* Mg2HgCdS4 (space group Pmm2): DFT-r2SCAN theoretical density 4.23 g cm⁻³, formation energy with respect to competing phases 26 meV/atom, cohesive energy 3.16 eV per atom